compound	space group	system	functional	result
wurtzite magnesium telluride	-	at p = 1 GPa	DFT-PBEsol	lowest zone-center optical phonon frequency (negative if imaginary) 33.81 cm-1; κ<sub>l</sub>,avg (300 K) 6.182 W/mK; κ<sub>L</sub> (⊥ c, 300 K) 5.841 W/mK; lattice thermal conductivity κ<sub>L</sub> along c at 300 K 6.863 W/mK; orientation-averaged phonon thermal conductivity at 300 K for isotopically pure material 6.340 W/mK
PbSn<sub>4</sub>	I4/m	-	PET-OMat-S (machine-learned potential)	lowest zone-center optical phonon frequency (negative if imaginary) 39.06 cm-1